Calculated properties

We ran hybrid DFT (HSE06) on Ti on the Al site complexed with C on the N site in wurtzite aluminium nitride and found that its metastable transition level above valence band (+3/+2) is 0.00 eV and its metastable transition level below conduction band (+3/+2) is 5.60 eV.
When the (10-12) surface of La3P2Te (P-3m1) (ending in La over LaP2Te) is calculated with r2SCAN+rVV10, the tensile surface stress averaged over directions is 1.0 N/m.
We ran DFT (r2SCAN) on the hexagonal Sr₃CrN₃ (101̄1) surface (P6₃/m) (terminated by Sr over Sr and N) and found that its outer atoms move out from slab middle (Sr) is -0.14 Å.
When a Zr monovacancy complexed with Ta on the Hf site in monoclinic ordered Hf₀.₅Zr₀.₅O₂ (Pc) (compositionally ordered alloy) is calculated with PBE0 (remark: the host may rearrange around Ta_Hf–v_Zr(0); Ta_Hf–v_Zr can rearrange into a lower defect; the host may rearrange around v_Zr(-1); v_Zr can rearrange into a lower defect), the binding energy (positive if they attract) (Ta_Hf(+1) + v_Zr(-1) → Ta_Hf–v_Zr(0)) is 0.52 eV.